Calculated properties

Calculations on the N-N pair (N<sub>O</sub>–N<sub>O</sub>) in cubic scandium(III) oxide (Ia-3) (lowest-energy configuration for each charge state) with DD-r²SCAN (remark: the supercell may bias an open shell's anisotropy; not checked against measurements) yield a lowest principal value of the elastic dipole (positive if it expands the crystal) (charge +2, Fermi level at the valence band top) of 1.1 eV, a middle principal value of the elastic dipole (positive if it expands the crystal) (charge +2, Fermi level at the valence band top) of 8.4 eV and a highest principal value of the elastic dipole (positive if it expands the crystal) (charge +2, Fermi level at the valence band top) of 13.5 eV.
Calculations on the N-C pair (N<sub>O</sub>–C<sub>O</sub>) in corundum (aluminium oxide) (lowest-energy configuration for each charge state) with HSE (remark: not checked against measurements) yield a lowest principal value of the elastic dipole (positive if it expands the crystal) (charge -1, Fermi level at the valence band top) of -3.2 eV, a middle principal value of the elastic dipole (positive if it expands the crystal) (charge -1, Fermi level at the valence band top) of 18.3 eV and a highest principal value of the elastic dipole (positive if it expands the crystal) (charge -1, Fermi level at the valence band top) of 22.5 eV.
With r²SCAN, we obtain for N on P's site next to a vacancy of Ga in zinc-blende GaP (F-43m) (in its lowest form at each charge) (remark: not checked against measurements) a lowest principal value of the elastic dipole (positive if it expands the crystal) (charge -1, Fermi level at the valence band top) of -17.1 eV, a middle principal value of the elastic dipole (positive if it expands the crystal) (charge -1, Fermi level at the valence band top) of -17.1 eV and a highest principal value of the elastic dipole (positive if it expands the crystal) (charge -1, Fermi level at the valence band top) of -3.0 eV.
Calculations on the vacancy-Ca pair (V<sub>Be</sub>–Ca<sub>Be</sub>) in bromellite (beryllia) (in the lowest-energy configuration along its migration path) with GGA-PBEsol (remark: a rival form or path lies close; not checked against measurements) yield a lowest principal value of the elastic dipole (positive if it expands the crystal) (charge -2, Fermi level at the valence band top) of 13.6 eV, a middle principal value of the elastic dipole (positive if it expands the crystal) (charge -2, Fermi level at the valence band top) of 29.3 eV and a highest principal value of the elastic dipole (positive if it expands the crystal) (charge -2, Fermi level at the valence band top) of 34.8 eV.
With HSE, we obtain for the Al-Al pair (Al<sub>Si</sub>–Al<sub>Si</sub>) in α-quartz silicon dioxide (lowest-energy configuration for each charge state) (remark: the supercell may bias an open shell's anisotropy; not checked against measurements) a lowest principal value of the elastic dipole (positive if it expands the crystal) (charge +1, Fermi level at the valence band top) of -8.1 eV, a middle principal value of the elastic dipole (positive if it expands the crystal) (charge +1, Fermi level at the valence band top) of 7.1 eV and a highest principal value of the elastic dipole (positive if it expands the crystal) (charge +1, Fermi level at the valence band top) of 13.4 eV.
With HSE, we obtain for the Zr-Ca pair (Zr<sub>Al</sub>–Ca<sub>Al</sub>) in wurtzite aluminium nitride (P6<sub>3</sub>mc) (lowest-energy configuration for each charge state) (remark: not checked against measurements) a lowest principal value of the elastic dipole (positive if it expands the crystal) (charge 0) of 19.7 eV, a middle principal value of the elastic dipole (positive if it expands the crystal) (charge 0) of 31.3 eV and a highest principal value of the elastic dipole (positive if it expands the crystal) (charge 0) of 31.4 eV.
Calculations on the La-C pair (La<sub>Hf</sub>–C<sub>O</sub>) in o-hafnium dioxide (Pca2<sub>1</sub>) (lowest-energy configuration for each charge state) with DD-r²SCAN (remark: the supercell may bias an open shell's anisotropy; not checked against measurements) yield a lowest principal value of the elastic dipole (positive if it expands the crystal) (charge 0) of 16.9 eV, a middle principal value of the elastic dipole (positive if it expands the crystal) (charge 0) of 22.0 eV and a highest principal value of the elastic dipole (positive if it expands the crystal) (charge 0) of 35.5 eV.
Calculations on the N-Cl pair (N<sub>C</sub>–Cl<sub>C</sub>) in 4H-carborundum (lowest-energy configuration for each charge state) with r²SCAN (remark: not checked against measurements) yield a lowest principal value of the elastic dipole (positive if it expands the crystal) (charge 0) of 9.3 eV, a middle principal value of the elastic dipole (positive if it expands the crystal) (charge 0) of 15.8 eV and a highest principal value of the elastic dipole (positive if it expands the crystal) (charge 0) of 32.7 eV.
Calculations on a Cu substitutional on Al (Cu<sub>Al</sub>) in cubic aluminium arsenide (lowest-energy configuration for each charge state) with r²SCAN (remark: not checked against measurements) yield a lowest principal value of the elastic dipole (positive if it expands the crystal) (charge -1, Fermi level at the valence band top) of -4.7 eV, a middle principal value of the elastic dipole (positive if it expands the crystal) (charge -1, Fermi level at the valence band top) of -0.2 eV and a highest principal value of the elastic dipole (positive if it expands the crystal) (charge -1, Fermi level at the valence band top) of -0.2 eV.
Calculations on the Sr-F pair (Sr<sub>La</sub>–F<sub>O</sub>) in rhombohedral lanthanum aluminum oxide (R-3c) (lowest-energy configuration for each charge state) with DD-r²SCAN (remark: rough, as the host's stress is far from linear; depends on the cell's size; not checked against measurements) yield a lowest principal value of the elastic dipole (positive if it expands the crystal) (charge 0) of -5.4 eV, a middle principal value of the elastic dipole (positive if it expands the crystal) (charge 0) of -4.0 eV and a highest principal value of the elastic dipole (positive if it expands the crystal) (charge 0) of 11.5 eV.
With HSE, we obtain for the C-Ge pair (C<sub>i</sub>–Ge<sub>C</sub>) in cubic diamond (carbon) (lowest-energy configuration for each charge state) a lowest principal value of the elastic dipole (positive if it expands the crystal) (charge -1, Fermi level at the valence band top) of 38.2 eV, a middle principal value of the elastic dipole (positive if it expands the crystal) (charge -1, Fermi level at the valence band top) of 49.5 eV and a highest principal value of the elastic dipole (positive if it expands the crystal) (charge -1, Fermi level at the valence band top) of 97.8 eV.
With r²SCAN, we obtain for the Si-Si pair (Si<sub>Zr</sub>–Si<sub>Zr</sub>) in m-zirconium oxide (lowest-energy configuration for each charge state) (remark: the supercell may bias an open shell's anisotropy; not checked against measurements) a lowest principal value of the elastic dipole (positive if it expands the crystal) (charge +1, Fermi level at the valence band top) of -24.9 eV, a middle principal value of the elastic dipole (positive if it expands the crystal) (charge +1, Fermi level at the valence band top) of -7.6 eV and a highest principal value of the elastic dipole (positive if it expands the crystal) (charge +1, Fermi level at the valence band top) of 1.0 eV.
With DD-r²SCAN, we obtain for a Pt substitutional on In (Pt<sub>In</sub>) in zincblende indium(III) phosphide (lowest-energy configuration for each charge state) (remark: the spin is unsure) a lowest principal value of the elastic dipole (positive if it expands the crystal) (charge +1, Fermi level at the valence band top) of -8.9 eV, a middle principal value of the elastic dipole (positive if it expands the crystal) (charge +1, Fermi level at the valence band top) of -4.1 eV and a highest principal value of the elastic dipole (positive if it expands the crystal) (charge +1, Fermi level at the valence band top) of -4.1 eV.
With r²SCAN, we obtain for the H-Y pair (H<sub>i</sub>–Y<sub>Zr</sub>) in HfZrO<sub>4</sub> (hafnium zirconate) (Pc) (chemically ordered alloy, most stable configuration at every charge state) (remark: not checked against measurements) a lowest principal value of the elastic dipole (positive if it expands the crystal) (charge -2, Fermi level at the valence band top) of 4.2 eV, a middle principal value of the elastic dipole (positive if it expands the crystal) (charge -2, Fermi level at the valence band top) of 11.0 eV and a highest principal value of the elastic dipole (positive if it expands the crystal) (charge -2, Fermi level at the valence band top) of 22.3 eV.
Calculations on Na on Cd's site next to interstitial H in zinc-blende CdTe (F-43m) (in its lowest form at each charge) with HSE (remark: not checked against measurements) yield a lowest principal value of the elastic dipole (positive if it expands the crystal) (charge 0) of 0.2 eV, a middle principal value of the elastic dipole (positive if it expands the crystal) (charge 0) of 4.1 eV and a highest principal value of the elastic dipole (positive if it expands the crystal) (charge 0) of 4.1 eV.
Calculations on the vacancy-Si pair (V<sub>O</sub>–Si<sub>Hf</sub>) in hafnon (hafnium orthosilicate) (lowest-energy configuration for each charge state) with DD-r²SCAN (remark: the supercell may bias an open shell's anisotropy; not checked against measurements) yield a lowest principal value of the elastic dipole (positive if it expands the crystal) (charge -1, Fermi level at the valence band top) of -5.1 eV, a middle principal value of the elastic dipole (positive if it expands the crystal) (charge -1, Fermi level at the valence band top) of 0.9 eV and a highest principal value of the elastic dipole (positive if it expands the crystal) (charge -1, Fermi level at the valence band top) of 1.7 eV.
With HSEsol, we obtain for the H-Zn pair (H<sub>i</sub>–Zn<sub>Sn</sub>) in rutile stannic oxide (P4<sub>2</sub>/mnm) (lowest-energy configuration for each charge state) (remark: the supercell may bias an open shell's anisotropy; not checked against measurements) a lowest principal value of the elastic dipole (positive if it expands the crystal) (charge 0) of -2.8 eV, a middle principal value of the elastic dipole (positive if it expands the crystal) (charge 0) of 2.4 eV and a highest principal value of the elastic dipole (positive if it expands the crystal) (charge 0) of 12.0 eV.
Calculations on the Mg-C pair (Mg<sub>B</sub>–C<sub>B</sub>) in c-boron nitride (lowest-energy configuration for each charge state) with r²SCAN (remark: not checked against measurements) yield a lowest principal value of the elastic dipole (positive if it expands the crystal) (charge +1, Fermi level at the valence band top) of 17.2 eV, a middle principal value of the elastic dipole (positive if it expands the crystal) (charge +1, Fermi level at the valence band top) of 22.1 eV and a highest principal value of the elastic dipole (positive if it expands the crystal) (charge +1, Fermi level at the valence band top) of 24.3 eV.
With r²SCAN, we obtain for Ni at an interstitial site (Ni<sub>i</sub>) in zincblende gallium(III) arsenide (F-43m) (lowest-energy configuration for each charge state) a lowest principal value of the elastic dipole (positive if it expands the crystal) (charge 0) of 2.3 eV, a middle principal value of the elastic dipole (positive if it expands the crystal) (charge 0) of 2.3 eV and a highest principal value of the elastic dipole (positive if it expands the crystal) (charge 0) of 5.3 eV.
Calculations on the Zr-Al pair (Zr<sub>Y</sub>–Al<sub>Y</sub>) in cubic yttrium(III) oxide (Ia-3) (lowest-energy configuration for each charge state) with r²SCAN (remark: not checked against measurements) yield a lowest principal value of the elastic dipole (positive if it expands the crystal) (charge +1, Fermi level at the valence band top) of -24.0 eV, a middle principal value of the elastic dipole (positive if it expands the crystal) (charge +1, Fermi level at the valence band top) of -11.7 eV and a highest principal value of the elastic dipole (positive if it expands the crystal) (charge +1, Fermi level at the valence band top) of -7.9 eV.
With DD-r²SCAN, we obtain for the S-In pair (S<sub>Ge</sub>–In<sub>Ge</sub>) in germanium-I (lowest-energy configuration for each charge state) a lowest principal value of the elastic dipole (positive if it expands the crystal) (charge +1, Fermi level at the valence band top) of 4.3 eV, a middle principal value of the elastic dipole (positive if it expands the crystal) (charge +1, Fermi level at the valence band top) of 5.8 eV and a highest principal value of the elastic dipole (positive if it expands the crystal) (charge +1, Fermi level at the valence band top) of 5.8 eV.
Calculations on interstitial K in alpha-quartz GeO2 (P3121) (in the lowest form on its migration path) with r²SCAN (remark: not checked against measurements) yield a lowest principal value of the elastic dipole (positive if it expands the crystal) (charge +1, Fermi level at the valence band top) of 2.5 eV, a middle principal value of the elastic dipole (positive if it expands the crystal) (charge +1, Fermi level at the valence band top) of 5.8 eV and a highest principal value of the elastic dipole (positive if it expands the crystal) (charge +1, Fermi level at the valence band top) of 14.7 eV.
Calculations on Si at an interstitial site (Si<sub>i</sub>) in alpha-calcium difluoride (in the lowest-energy configuration along its migration path) with r²SCAN (remark: a rival form or path lies close; not checked against measurements) yield a lowest principal value of the elastic dipole (positive if it expands the crystal) (charge 0) of 17.2 eV, a middle principal value of the elastic dipole (positive if it expands the crystal) (charge 0) of 17.7 eV and a highest principal value of the elastic dipole (positive if it expands the crystal) (charge 0) of 19.7 eV.
Calculations on C on N's site next to C on Si's site in β-Si3N4 (P63/m) (in its lowest form at each charge) with r²SCAN (remark: not checked against measurements) yield a lowest principal value of the elastic dipole (positive if it expands the crystal) (charge -3, Fermi level at the valence band top) of -1.3 eV, a middle principal value of the elastic dipole (positive if it expands the crystal) (charge -3, Fermi level at the valence band top) of 11.8 eV and a highest principal value of the elastic dipole (positive if it expands the crystal) (charge -3, Fermi level at the valence band top) of 14.7 eV.